Calculated properties

Br4 Na2 Zn1 (space group Pnma, No. 62) | r²SCAN | electronic band gap at the r2SCAN level without SOC: 4.51 eV
As2 Fr4 Hg1 (space group R3̄m, No. 166) | r²SCAN | electronic band gap at the r2SCAN level without SOC: 0.56 eV
Cd2 Ga1 Na1 Te4 (space group I4̄2m, No. 121) | r²SCAN | electronic band gap at the r2SCAN level without SOC: 1.44 eV
Cd1 Hg1 I2 (space group R3m, No. 160) | r²SCAN | electronic band gap at the r2SCAN level without SOC: 2.19 eV
InSnS2 (space group P-1) | r²SCAN | electronic band gap at the r2SCAN level without SOC: 0.62 eV
Ag2 Br3 K1 (space group Pmmn, No. 59) | r²SCAN | electronic band gap at the r2SCAN level without SOC: 2.15 eV
Ag2 Cl6 Cs1 In1 (space group R3, No. 146) | r²SCAN | electronic band gap at the r2SCAN level without SOC: 2.16 eV
Bi1 S3 Sc1 (space group P2₁/m, No. 11) | r²SCAN | electronic band gap at the r2SCAN level without SOC: 1.36 eV
K1 La1 S4 Si1 (space group P2₁/m, No. 11) | r²SCAN | electronic band gap at the r2SCAN level without SOC: 3.00 eV
Au1 Cs4 I3 (space group Cmmm, No. 65) | r²SCAN | electronic band gap at the r2SCAN level without SOC: 3.77 eV
Al1 Ba2 Pa1 S6 (space group Fm3̄m, No. 225) | r²SCAN | electronic band gap at the r2SCAN level without SOC: 1.60 eV
As1 Cs2 Tl1 (space group Amm2, No. 38) | r²SCAN | electronic band gap at the r2SCAN level without SOC: 0.46 eV